compound & space group & case & functional & remark & result & experiment \\
\hline
MoC & #194 & - & GGA-PBEsol & - & mass density 7.615 g/cm^3; ⟨d$_{NN}$⟩ 2.057 Å; unit-cell parameter a 3.562 Å; unit cell dimension c 4.284 Å; average Mo-site bond length (4 nearest neighbors) 2.078 Å & MoC (hexagonal): density = 8.8 g/cm³ (theoretical density, approximate) \\
rocksalt MnO & #225 & - & GGA-PBE & not the ground state & mass density 5.351 g/cm^3; ⟨d$_{NN}$⟩ 2.224 Å; unit-cell parameter a 4.449 Å; average O-site bond length (6 nearest neighbors) 2.224 Å & density = 5.46 g/cm³ (298 K), a = 4.435 Å (face-centred cubic) \\
MgCdSn8Se10 & P3m1 & - & r2SCAN meta-GGA & - & mass density 4.819 g/cm^3; ⟨d$_{NN}$⟩ 2.844 Å; unit-cell parameter a 5.010 Å; unit cell dimension c 29.74 Å; average Sn-site bond length (4 nearest neighbors) 2.900 Å & - \\
fluorite-type PtGa2 & Fm-3m & - & GGA-PBE & doubtful & mass density 10.24 g/cm^3 & - \\
HfTiN2 & P3m1 & - & GGA-PBE & - & mass density 9.856 g/cm^3; ⟨d$_{NN}$⟩ 2.191 Å; unit-cell parameter a 3.127 Å; unit cell dimension c 15.18 Å; average Ti-site bond length (6 nearest neighbors) 2.175 Å & - \\
In4P2NSb & Pmm2 & - & GGA-PBE & - & mass density 5.323 g/cm^3; ⟨d$_{NN}$⟩ 2.494 Å; unit-cell parameter a 4.091 Å; unit-cell parameter b 4.198 Å; unit cell dimension c 11.93 Å; average N-site bond length (4 nearest neighbors) 2.314 Å & - \\
wurtzite ZnS & - & - & GGA-PBEsol & - & mass density 4.203 g/cm^3; ⟨d$_{NN}$⟩ 2.320 Å; unit-cell parameter a 3.783 Å; unit cell dimension c 6.211 Å; average Zn-site bond length (4 nearest neighbors) 2.321 Å & density = 4.09 g/cm³ (wurtzite 2H, X-ray density), a = 3.814, c = 6.258 Å (wurtzite, 298 K) \\
TiW & #59 & - & GGA-PBEsol & - & mass density 12.03 g/cm^3; ⟨d$_{NN}$⟩ 2.621 Å; unit-cell parameter a 2.621 Å; unit-cell parameter b 4.611 Å; unit cell dimension c 5.295 Å; average W-site bond length (12 nearest neighbors) 2.851 Å & - \\
Cd$_2$BeS$_2$Se & #156 & - & GGA-PBE & - & mass density 4.505 g/cm^3; ⟨d$_{NN}$⟩ 2.387 Å; unit-cell parameter a 3.985 Å; unit cell dimension c 10.10 Å; average Be-site bond length (4 nearest neighbors) 2.327 Å & - \\
Pb$_3$HfTi$_2$O$_9$ & #6 & - & GGA-PBEsol & - & mass density 8.802 g/cm^3; ⟨d$_{NN}$⟩ 2.025 Å; unit-cell parameter a 5.744 Å; unit-cell parameter b 3.980 Å; unit cell dimension c 8.927 Å; cell angle beta (conventional cell) 106.0 degrees & - \\
SnIn2S2Te2 & I-4m2 & - & GGA-PBE & - & mass density 5.587 g/cm^3; ⟨d$_{NN}$⟩ 2.716 Å; unit-cell parameter a 6.132 Å; unit cell dimension c 10.55 Å; average In-site bond length (6 nearest neighbors) 2.954 Å & - \\
Co$_3$PtSi$_8$ & #65 & - & GGA-PBEsol & - & mass density 6.233 g/cm^3; ⟨d$_{NN}$⟩ 2.304 Å; unit-cell parameter a 7.623 Å; unit-cell parameter b 10.98 Å; unit cell dimension c 3.796 Å; average Pt-site bond length (8 nearest neighbors) 2.459 Å & - \\
CaY & #221 & -1% uniaxial strain parallel to [110] & GGA-PBE & - & mass density 3.009 g/cm^3; ⟨d$_{NN}$⟩ 3.583 Å; d$_{min}$(Ca–first shell) 3.583 Å; maximum distance from Ca to its first-shell neighbors 3.596 Å; average transverse strain 0.363 % & - \\
Ge & #166 & - & rev-vdW-DF2 & - & mass density 5.123 g/cm^3; ⟨d$_{NN}$⟩ 2.504 Å; unit-cell parameter a 4.055 Å; unit cell dimension c 19.83 Å; average Ge-site bond length (3 nearest neighbors) 2.504 Å & Ge (diamond type, Fd-3m): density = 5.35 g/cm³ \\
Au$_4$NBr & #119 & - & r2SCAN meta-GGA & - & mass density 12.76 g/cm^3; ⟨d$_{NN}$⟩ 2.222 Å; unit-cell parameter a 7.140 Å; unit cell dimension c 4.502 Å; average Br-site bond length (4 nearest neighbors) 2.814 Å & - \\
MgCd$_2$GeO$_4$ & #156 & - & GGA-PBE & - & mass density 5.271 g/cm^3; ⟨d$_{NN}$⟩ 2.054 Å; unit-cell parameter a 3.599 Å; unit cell dimension c 10.84 Å; average Ge-site bond length (4 nearest neighbors) 2.043 Å & - \\
IrSi & P213 & +1% uniaxial strain along [001] & GGA-PBEsol & - & mass density 13.79 g/cm^3; ⟨d$_{NN}$⟩ 2.461 Å; d$_{min}$(Si–first shell) 2.461 Å; maximum distance from Si to its first-shell neighbors 2.956 Å; average transverse strain -0.341 % & unstrained IrSi (Pnma): density = 13.1 g/cm³ \\
Fe2AsBr & R-3m & - & GGA-PBEsol & doubtful & mass density 6.470 g/cm^3; ⟨d$_{NN}$⟩ 2.474 Å; unit-cell parameter a 3.752 Å; average As-site bond length (6 nearest neighbors) 2.324 Å & - \\
HfZr$_2$Se$_6$ & #71 & - & GGA-PBEsol & - & mass density 6.838 g/cm^3; ⟨d$_{NN}$⟩ 2.741 Å; unit-cell parameter a 4.916 Å; unit-cell parameter b 6.613 Å; unit cell dimension c 12.47 Å; average Se-site bond length (4 nearest neighbors) 2.816 Å & - \\
PbV2SnO6 & Fm-3m & - & GGA-PBEsol & - & mass density 7.700 g/cm^3; ⟨d$_{NN}$⟩ 2.077 Å; unit-cell parameter a 7.673 Å; average V-site bond length (6 nearest neighbors) 1.918 Å & - \\
ordered Hf$_{0.5}$Zr$_{0.5}$S$_2$ & #88 & - & GGA-PBE & - & mass density 5.270 g/cm^3; ⟨d$_{NN}$⟩ 2.488 Å; unit-cell parameter a 6.231 Å; unit cell dimension c 12.92 Å; average S-site bond length (2 nearest neighbors) 2.545 Å & - \\
BaGe$_2$P$_2$ & #139 & - & GGA-PBEsol & - & mass density 4.957 g/cm^3; ⟨d$_{NN}$⟩ 2.706 Å; unit-cell parameter a 4.675 Å; unit cell dimension c 10.56 Å; average Ge-site bond length (4 nearest neighbors) 2.501 Å & BaGe2P2 (P42mc): density = 4.6 g/cm³ (single crystal, measured density) \\
Ga$_3$ScO$_6$ & #146 & - & GGA-PBEsol & - & mass density 5.702 g/cm^3; ⟨d$_{NN}$⟩ 1.946 Å; unit-cell parameter a 5.084 Å; unit cell dimension c 13.67 Å; average Ga-site bond length (6 nearest neighbors) 2.015 Å & - \\
Sn$_2$CGe & #115 & - & GGA-PBE & - & mass density 5.944 g/cm^3; ⟨d$_{NN}$⟩ 2.381 Å; unit-cell parameter a 3.956 Å; unit cell dimension c 5.748 Å; average Sn-site bond length (2 nearest neighbors) 2.309 Å & - \\
AgSbNCl & #160 & - & rev-vdW-DF2 & - & mass density 6.224 g/cm^3; ⟨d$_{NN}$⟩ 2.458 Å; unit-cell parameter a 3.479 Å; unit cell dimension c 21.31 Å; average Sb-site bond length (3 nearest neighbors) 2.249 Å & - \\
LuScO3 & C2/m & - & GGA-PBE & - & mass density 6.732 g/cm^3; ⟨d$_{NN}$⟩ 2.080 Å; unit-cell parameter a 12.09 Å; unit-cell parameter b 3.260 Å; unit cell dimension c 6.990 Å; cell angle beta (conventional cell) 106.3 degrees & - \\
NaLaSi4 & Pmmm & - & GGA-PBEsol & - & mass density 3.664 g/cm^3; ⟨d$_{NN}$⟩ 2.605 Å; unit-cell parameter a 4.115 Å; unit-cell parameter b 4.390 Å; unit cell dimension c 6.879 Å; average Na-site bond length (14 nearest neighbors) 3.321 Å & - \\
CoMg$_2$ & #164 & - & GGA-PBE & - & mass density 3.469 g/cm^3; ⟨d$_{NN}$⟩ 2.654 Å; unit-cell parameter a 2.951 Å; unit cell dimension c 6.829 Å; average Mg-site bond length (3 nearest neighbors) 2.654 Å & - \\
Nb2SSe3 & P3m1 & - & PBE+D3(BJ) & - & mass density 6.119 g/cm^3; ⟨d$_{NN}$⟩ 2.549 Å; unit-cell parameter a 3.390 Å; unit cell dimension c 12.40 Å; average Nb-site bond length (6 nearest neighbors) 2.561 Å & - \\
AgInSe$_2$ & #140 & - & r2SCAN meta-GGA & - & mass density 6.630 g/cm^3; ⟨d$_{NN}$⟩ 2.764 Å; unit-cell parameter a 7.540 Å; unit cell dimension c 6.707 Å; average Ag-site bond length (10 nearest neighbors) 3.245 Å & AgInSe2 (chalcopyrite, I-42d): density = 5.82 g/cm³ (298 K) \\
CaAl$_2$ZrSe$_6$ & #121 & - & GGA-PBE & - & mass density 4.803 g/cm^3; ⟨d$_{NN}$⟩ 2.611 Å; unit-cell parameter a 6.709 Å; unit cell dimension c 10.12 Å; average Ca-site bond length (12 nearest neighbors) 3.484 Å & - \\
PtS$_2$ & #205 & - & PBE+D3(BJ) & - & mass density 8.681 g/cm^3; ⟨d$_{NN}$⟩ 2.396 Å; unit-cell parameter a 5.832 Å; smallest separation between any platinum atom and another atom 2.396 Å & PtS2 (hexagonal, P-3m1): density = 7.66 g/cm³ (powder) \\